Simulation summary

Crystal, Space group, Case, Method, Remark, Result
Ti2C, Pnnm, fixed Sc2C cell, DFT-r2SCAN, -, electrical resistivity at 300 K 80.1 μΩ cm
HfTi2Si6, C222, -, MS1, -, heat of formation -0.36 eV per atom
YTi2TaO8, I-4m2, -, DFT-PBEsol, -, hole effective mass (harmonic mean over directions) 4.122 mₑ; polycrystalline shear modulus in the Voigt-Reuss-Hill approximation 62.30 GPa; aggregate Young's modulus Y (VRH) 169.0 GPa; elastic constant C11 338.2 GPa; elastic constant C12 94.91 GPa
ordered Ba0.5Sr0.5Cl2, P4/mmm, superlattice with a 1 + 1 repeat, PET-MAD-S 1.6 (machine-learned potential), -, compression modulus 35 GPa
MoPdNi2Ge2, P4mm, -, AM05, doubtful: it includes the strain energy of another functional's geometry, heat of formation -0.25 eV per atom
SrNiAuAg, R3m, -, MACE-MPA-0 (machine-learned potential), -, heat of formation -0.21 eV per atom
Cs2TiBr5I, I4mm, under biaxial strain of -0.5% in the (110) plane, PET-MAD-S 1.6 (machine-learned potential), -, volume 36.2 A^3/atom
CdZn3Se2Te2, P3m1, -, DFT-r2SCAN, -, volume 27.1 A^3/atom
CaRhAl4Si2, P4/mmm, -, DFT-PBEsol, -, calculated Eg 0.00 eV
Y2AuO2, I4/mmm, -, OFR2, -, volume 17.3 A^3/atom
Tl2YbCl4, I4/mmm, -, DFT-r2SCAN, without LO-TO splitting, highest Γ-point phonon frequency 264 1/cm
NOClF4, I4cm, at a pressure of 4.5 GPa, PBEsol+D3(BJ), -, volume 11.6 A^3/atom
VNb2C2, R-3m, -, DFT-PBEsol, without LO-TO splitting, highest Γ-point phonon frequency 665 1/cm
GaNH2, R3m, -, rev-vdW-DF2, -, lattice parameter a 3.208 Å; lattice parameter c 14.14 Å; calculated density 3.388 g/cm^3; average nearest-neighbour interatomic distance 1.302 Å
Cs2Ga2Bi2O, C2/m, -, DFT-PBEsol, -, volume 31.1 A^3/atom
CdSnSe, P3m1, -, MS-PBEl, -, heat of formation -0.15 eV per atom
macedonite (PbTiO3), -, under biaxial strain of +3% in the (100) plane, DFT-r2SCAN, -, strain energy per atom 9.049 meV atom⁻¹; average of the two in-plane principal stresses (tension taken as positive) 3.439 GPa
CaRhNiPb2, I-4m2, -, SevenNet-l3i5 (machine-learned potential), doubtful: it relaxed to a cell whose proportions differ from the given one's by over 8%, heat of formation -0.13 eV per atom
ZrPt2S4Se2, Cm, -, SCAN, doubtful: it includes the strain energy of another functional's geometry, heat of formation -0.89 eV per atom
Al2N, R-3m, -, SCAN+rVV10, -, calculated Eg 0.00 eV
Li2Sr2PAs, P-6m2, -, DFT (LDA), -, compression modulus 49 GPa
TiHfMoC3, Imm2, -, DFT-r2SCAN, -, calculated Eg 0.00 eV
ordered Si1.5Ge0.5C, I-4m2, under biaxial strain of -3% in the (100) plane, DFT-PBEsol, -, "electronic density of states near the Fermi level (within about 0.2 eV) 0.151 states/eV per atom; isotropically averaged Drude plasma energy 4.255 eV; product of resistivity and electron mean free path, averaged over directions 23.06 10⁻¹⁶ Ω m²; strain energy per atom 17.71 meV atom⁻¹; average of the two in-plane principal stresses (tension taken as positive) -5.555 GPa"
Ta2Nb2CN, P3m1, -, SOGGA, -, heat of formation -0.81 eV per atom